Calculated properties

DD-PBE0 on HSE06 geometries predicts that Al on Si's site in alpha-quartz SiO2 (space group P3221) (charge +1, spin 1, about C2 symmetry, nucleus: O with 2 Si at 1.59 to 1.63 Å, 2.54 Å from the atom with the most spin, mean of 2 alike) (remark: HSE06, which gave the structure, may spread the hole too far) has an isotropic ¹⁷O hyperfine coupling a of -6.12 MHz, an axial ¹⁷O hyperfine coupling b (A∥ = a + 2b) of -4.53 MHz, a quadrupole coupling eQVzz/h of ¹⁷O of -5.21 MHz and a net spin on the atom (in its Voronoi cell) of 0.045 electrons. PBEsol on HSE06 geometries gives Al on Hf's site next to N on O's site in monoclinic HfO2 (space group P21/c) (charge +3, spin 1/2, on the O site with 3 Hf at a mean 2.08 Å, about C1 symmetry, nucleus: O with 1 Al at 1.85 Å and 3 Hf at 2.19 to 2.26 Å, 2.61 Å from the atom with the most spin) an isotropic ¹⁷O hyperfine coupling a of -1.62 MHz, an axial ¹⁷O hyperfine coupling b (A∥ = a + 2b) of -2.39 MHz, a quadrupole coupling eQVzz/h of ¹⁷O of 1.01 MHz and a net spin on the atom (in its Voronoi cell) of 0.014 electrons.